DFT results

With PET-OMat-S (machine-learned potential), we obtain for ordered Hg₀.₅Mg₀.₅S (P3m1, trigonal) an elastic constant C44 of 16.64 GPa.
Calculations on CsCl-type nickel monoaluminide (keeping the IrAl lattice) with DFT (PBEsol) yield an elastic constant C44 of 79.14 GPa, a largest spin moment on one atom of 0.000 μB, a Poisson's ratio (Hill average) of 0.271, a longitudinal speed of sound in a polycrystal of 5.484 km/s, a transverse speed of sound in a polycrystal of 3.073 km/s and an elastic Debye temperature of 429.1 K. When unstrained NiAl (B2, Pm-3m) is measured, the C44 is 112.1 GPa. When unstrained NiAl (Pm-3m) is measured, the Poisson's ratio is 0.313 (298 K).